formula & case & method & remark & result \\
\hline
amorphous phase of InGaZnO₄ (3 K/ps quench) & O atom (bonded to 2 Ga and 1 Zn; 3.87 Å from the defect) at interstitial H (charge +1; as a hydroxyl; nearest metals Zn at 2.4 Å, Zn at 2.5 Å, In at 2.7 Å, Ga at 2.7 Å and Zn at 2.8 Å) & HSE06 on r2SCAN geometries & such values missed their lab check; a learned potential made the glass; includes a lasting rearrangement of the glass & C_Q(¹⁷O) 3.89 MHz \\
amorphous In-Ga-Zn-O (In:Ga:Zn = 2:2:1) & O atom (bonded to 2 Ga and 1 Zn at 1.86 to 1.99 Å), defect-free, quenched sample 4 & HSE06 on r2SCAN geometries & such values missed their lab check; a learned potential made the glass & C_Q(¹⁷O) 5.71 MHz \\
amorphous In-Ga-Zn-O (In:Ga:Zn = 1:3:2) & O atom (bonded to 2 In, 1 Ga and 1 Zn; to 1 In, 1 Ga and 1 Zn without the defect; 3.89 Å from the defect) at interstitial H (charge -1; as H on metal; nearest metals Zn at 1.7 Å, In at 1.8 Å, Ga at 2.8 Å, In at 3.2 Å and Zn at 3.2 Å) & LAK on r2SCAN geometries & such values missed their lab check; a learned potential made the glass; the structure isn't a minimum in HSE06; usually not the lowest form at this charge & C_Q(¹⁷O) 3.11 MHz \\
amorphous In-Ga mixed oxide with a molar In-to-Ga ratio of 1:1 & O atom (bonded to 3 In and 1 Ga at 1.82 to 2.41 Å), defect-free, quenched sample 3 & LAK on r2SCAN geometries & such values missed their lab check; a learned potential made the glass; the sign means little, as η is near 1 & C_Q(¹⁷O) -2.34 MHz \\
amorphous In-Ga-Zn oxide (In:Ga:Zn = 2:1:1) & O atom (bonded to 2 In and 2 Zn; 3.89 Å from the defect) at an O vacancy holding two H (charge +2; as one H on metal and a hydroxyl; the missing O was bonded to 4 In; nearest metals In at 2.0 Å, In at 2.3 Å, In at 2.4 Å, In at 2.7 Å and In at 3.6 Å) & HSE06 on r2SCAN geometries & such values missed their lab check; a learned potential made the glass & C_Q(¹⁷O) 1.86 MHz \\
amorphous In-Ga-Zn-O (In:Ga:Zn = 10:1:1) & O atom (bonded to 2 In, 1 Ga and 1 Zn; 3.90 Å from the defect) at interstitial H (charge +1; as a hydroxyl; nearest metals In at 2.5 Å, In at 2.6 Å, In at 2.7 Å, In at 2.9 Å and In at 3.1 Å) & r²SCAN & such values missed their lab check; a learned potential made the glass; includes a lasting rearrangement of the glass & C_Q(¹⁷O) 2.68 MHz; quadrupole asymmetry parameter η 0.51 \\
amorphous In-Ga mixed oxide with a molar In-to-Ga ratio of 3:1 & O atom (bonded to 2 In and 1 Ga; 3.47 Å from the defect) at an O vacancy (charge +2; the missing O was bonded to 2 In and 1 Ga; nearest metals In at 2.5 Å, In at 2.6 Å, Ga at 2.9 Å, Ga at 3.1 Å and In at 3.5 Å) & LAK on r2SCAN geometries & such values missed their lab check; a learned potential made the glass & C_Q(¹⁷O) 5.16 MHz \\
amorphous In-Ga mixed oxide with a molar In-to-Ga ratio of 1:5 & O atom (bonded to 2 In and 2 Ga; 3.64 Å from the defect) at an O vacancy (charge 0; the missing O was bonded to 3 Ga; nearest metals Ga at 1.5 Å, Ga at 1.6 Å, Ga at 2.3 Å, In at 3.1 Å and Ga at 3.4 Å) & HSE06 on r2SCAN geometries & such values missed their lab check; a learned potential made the glass; the sign means little, as η is near 1 & C_Q(¹⁷O) -2.08 MHz \\
amorphous In-Ga-Zn oxide (In:Ga:Zn = 1:1:2) & O atom (neighbours Zn at 2.00 Å (which has 4 O), In at 2.17 Å (5 O), In at 2.27 Å (5 O), In at 2.28 Å (5 O); 2.82 Å from the defect) at an O vacancy (charge +2; the missing O was bonded to 1 In, 1 Ga and 2 Zn; nearest metals Zn at 1.8 Å, In at 2.3 Å, Zn at 2.5 Å, Zn at 3.0 Å and Ga at 3.1 Å) & r²SCAN & such values missed their lab check; a learned potential made the glass; includes a lasting rearrangement of the glass & C_Q(¹⁷O) -2.83 MHz; quadrupole asymmetry parameter η 0.76 \\
amorphous In-Ga-Zn-O (In:Ga:Zn = 1:1:4) & O atom (bonded to 2 In and 2 Zn; 3.02 Å from the defect) at interstitial H (charge -1; as a hydroxyl; nearest metals Zn at 2.4 Å, Zn at 2.4 Å, Ga at 3.1 Å, In at 3.4 Å and Ga at 3.4 Å) & r²SCAN & such values missed their lab check; a learned potential made the glass; metals trap two of the electrons, and in HSE06 such forms are almost never as stable as charge +1 & C_Q(¹⁷O) -3.06 MHz; quadrupole asymmetry parameter η 0.71 \\